Calculated properties

bare Ir(111), loss peak (mostly the symmetric C-H stretch of CH3 bonded to C) in the infrared difference spectrum (after less before, reacting groups only, field normal to the surface, 20 cm-1 line width) of the step ZnEt* → Zn* + Et* (earlier: ZnEt2 dissociates at its bond to Et), 1.0 nm² cell / r²SCAN+rVV10 (remark: not checked against measurements; noisy force constants; the product may have lower forms) / decrease in IR intensity per cell (single-line equivalent, matched by peak height) 2.7 km/mol
wurtzite Al$_{0.67}$Sc$_{0.33}$N with Zn on 4.17% of the cation sites and O on 4.17% of the anion sites, unstressed, disorder represented by a single Al$_{30}$Sc$_{16}$Zn$_{2}$N$_{46}$O$_{2}$ quasirandom cell / r²SCAN+rVV10 / average Bader charge of Al 2.50 e
amorphous In-Ga-Zn-O (In:Ga:Zn = 1:3:2), O atom (bonded to 3 Ga; 3.48 Å from the defect) at an O vacancy with one H 2.6 Å away (charge -1; as H on metal; the missing O was bonded to 1 Ga and 3 Zn; the metals nearest to the vacant site are Ga at 1.5 Å, Zn at 1.7 Å, Zn at 1.8 Å, Zn at 3.0 Å and Ga at 3.3 Å) / HSE06 on r²SCAN geometries (remark: such values missed their lab check; a learned potential made the glass; metals trap two of the electrons, and in HSE06 such forms are almost never as stable as charge +1) / ¹⁷O quadrupole coupling constant (C_Q) 5.70 MHz
hydroxylated α-Al$_{2}$O$_{3}$(0001) (15.3 bridging OH/nm²), band of the symmetric C-H stretch of CH3 bonded to Si (3 modes per cell) at the reacting site before the step O-SiMe3* + Al2Me6 → O-Al2Me5* + SiMe4 (earlier: SiMe3(NMe2) binds at O-H and loses NMe2 as HNMe2), supercell cross-section 1.4 nm² / PBEsol (remark: not checked against measurements; rough, from few k-points) / in-plane infrared intensity I$_{x}$ + I$_{y}$ per cell 25 km/mol
(Si, Ce) co-doped monoclinic Hf$_{0.5}$Zr$_{0.5}$O$_{2}$ (P21/c) with 6.25% Si and 6.25% Ce on the cation sites, unstressed, disorder represented by a single Hf$_{14}$Zr$_{14}$Si$_{2}$Ce$_{2}$O$_{64}$ quasirandom cell / PBEsol (remark: not checked against measurements) / mean high-frequency relative permittivity 5.15
HfZrO4 [Pc], Si on Hf's site next to Sr on Hf's site, polar orthorhombic phase, Hf and Zr in alternate (001) planes, charge -2, atom: O with 1 Si at 1.66 Å, 1 Zr at 2.16 Å and 1 Sr at 2.46 Å, 1.7 Å from the defect / HSE06 ΔSCF on r²SCAN geometries (remark: such values missed their lab check) / ΔE$_{B}$(O 1s) relative to the same site in the perfect lattice 0.14 eV / O 1s XPS chemical shift vs. the mean of all oxygen sites in the defect-free crystal -0.10 eV
Si0.5Ge0.5(100)-(2×1), with one H on each dimer atom, then modified (H replaced by Cl: 4.9 per nm²), recoil ejection of GeCl from the surface, kick along the outward normal to the group GeCl as a whole, which has 2 Ge-Ge and 1 Ge-Si bonds to the surface and whose Ge lies 2.06 Å below the highest atom, 1.22 nm² cell at 0 K, one trajectory after a recoil of 7.038 eV / r²SCAN molecular dynamics / z(176.79 fs) − z(0) for GeCl 3.52 Å / z(227.39 fs) − z(0) for GeCl 4.01 Å
amorphous SiO$_{2}$ with a free OH density of 1.4 nm⁻², etch step (*O)3SiF + HF(g) + NH3(g) → (*O)2SiF2 + *OH + NH3(g) (HF breaking the Si-O back bond, with NH3 as the proton's relay), attack on the 1.66 Å bond of the Si with pre-reaction bonds to F (1.58 Å) and O (1.62, 1.64, 1.66 Å), in a cell of 1.45 nm² / HSE06-D3(BJ)//r²SCAN+rVV10 (remark: one patch of a glass that a learned potential made; one site of one small amorphous model; the saddle covers only a later part of the step; the surface is metastable, as it has a lower form) / calculated HOMO–LUMO gap of the thin slab at the transition state, including surface states 6.58 eV
the aqueous conversion of [Pt(C2H6NO)(OH)3(H2O)] (octahedral, singlet, ligand bound by 1 alcohol O and 1 amine N) to [Pt(C2H7NO)(OH)4] (octahedral, singlet, ligand bound by 1 alcohol OH and 1 amine N, protonated at coordinated alcohol O), balanced by liquid water; ligand, in any protonation state: ethanolamine / PBE0-D3(BJ)/SMD//B3LYP-D4 with no outer waters (remark: not checked against measurements) / standard ΔG at 25 °C 10.4 kJ mol⁻¹
TiAlN$_{2}$ [No. 141], S interstitial (S$_{\mathrm{i}}$), secondary low-energy S kick-out site at N, 3 Al, 3 Ti and 3 N nearest neighbours, off-site N relaxation, 0.07 Å from the nearest ideal N site / RPBE on rescaled r²SCAN geometries (remark: not checked against measurements; the small cell strains the interstitial, raising its energy) / site energy relative to the r2SCAN ground-state site (S with 3 Al, 3 Ti, 2 N neighbours, host N off lattice sites), no zero-point correction 0.10 eV
wurtzite AlN with Si on 2.08% of the cation sites and C on 2.08% of the anion sites, stress-free, single Al$_{47}$SiCN$_{47}$ special quasirandom structure, collective polarization reversal through the hexagonal-BN-like intermediate / r²SCAN+rVV10 / mean anion displacement relative to the cations 1.177 Å / effective charge of an anion over its travel -2.99 e
anatase TiO2 with 3 P for Ti and 1 Li for Ti in 16 formula units, lowest arrangement found, stress-free, space group P1, the ideal anatase cell's axes a ≤ b / PBEsol on r²SCAN+rVV10 geometries (remark: not checked against measurements) / average Born effective charge of Ti along the a axis 5.86 e / average Born effective charge of Ti along the b axis 5.54 e / average c-axis Born charge of titanium 5.10 e / average Born effective charge of P along the a axis 4.35 e / average Born effective charge of P along the b axis 4.70 e / average c-axis Born charge of phosphorus 4.09 e